We ran r2SCAN meta-GGA on Co5Ni2SiGe3 [P-6m2] (at 6 GPa) and found that its density of states within about 0.4 eV of the Fermi level is 0.632 states/eV per atom, its spin polarisation near the Fermi level is -28.04 % and its largest spin moment on one atom is 1.192 μB.